{"compound": "a free-standing (001) film of 6 cation layers cut from antipolar orthorhombic (Pbca) HfO2", "system": "indexed on a 10.0 × 5.2 × 5.0 Å cell, at +1.5% biaxial strain, bare", "method": "r2SCAN+rVV10", "remark": "this method missed its lab check", "surface relaxation of the metal-layer spacing d_1,2 compared with the bulk crystal (first layer outermost, mean of both surfaces) [%]": -2.1, "surface relaxation of the metal-layer spacing d_2,3 compared with the bulk crystal (first layer outermost, mean of both surfaces) [%]": 0.1, "surface relaxation of the metal-layer spacing d_3,4 compared with the bulk crystal (first layer outermost, mean of both surfaces) [%]": -0.2}
{"compound": "a free-standing (101) film of 2 cation layers cut from tetragonal (P42/nmc) Hf0.5Zr0.5O2", "system": "indexed on a 3.6 × 3.6 × 5.2 Å cell, Hf and Zr in alternate planes, with 4 H2O taken up on each face per 45 Å² cell", "method": "r2SCAN+rVV10", "remark": "not checked against measurements", "surface relaxation of the metal-layer spacing d_1,2 compared with the bulk crystal (first layer outermost, mean of both surfaces) [%]": 3.9}
{"compound": "a free-standing (-111) film of 5 cation layers cut from monoclinic (P21/c) ZrO2", "system": "at +1.5% biaxial strain, bare", "method": "r2SCAN+rVV10", "remark": "this method missed its lab check", "surface relaxation of the metal-layer spacing d_1,2 compared with the bulk crystal (first layer outermost, mean of both surfaces) [%]": 0.3, "surface relaxation of the metal-layer spacing d_2,3 compared with the bulk crystal (first layer outermost, mean of both surfaces) [%]": 0.0}